compound; symmetry; functional; valence-band spin-splitting energy [meV]; valence-band spin-splitting coefficient α [eV Å]; conduction-band spin splitting [meV]; spin-splitting strength α in the conduction band [eV Å]
Cs2Rb5O2Br3; I4/mmm; r²SCAN+SOC; 0.00; 0.00; 0.00; 0.00